According to r2SCAN with semicore states, an O atom (bonded to 1 In and 2 Ga at 1.84 to 2.08 Å) in amorphous InGaZnO4 of low density (4.75 g/cm³) (defect-free, quenched sample 6) (remark: such values missed their lab check; a learned potential made the glass) has a ¹⁷O quadrupole coupling C_Q (eQV_zz/h) of 5.72 MHz.